According to RPBE//r2SCAN+rVV10, the etch step *Al + *OH + HF(g) + NH3(g) → *Al-F + H2O(g) + NH3(g) (HF turning OH into H2O, with NH3 as the proton's relay) on hydroxylated α-Al2O3(1-102), with 4.1 terminal OH and 4.1 bridging OH per nm² (1.22 nm² cell) (remark: not checked against measurements; a better way to the gas may need less) has a combined desorption energy of the two volatile products of 1.60 eV.

According to rev-vdW-DF2//r2SCAN+rVV10, the etch step *Al + *NH2 + HF(g) + NH3(g) → *Al-F + NH3(g) + NH3(g) (HF turning NH2 into NH3, with NH3 as the proton's relay) on NH2/H-terminated AlN(10-10) (one NH2 per surface Al, one H per surface N) (computational cell spanning 0.93 nm² in the surface plane) (remark: not checked against measurements; includes a rearrangement after desorption) has a combined desorption energy of the two volatile products of -0.04 eV.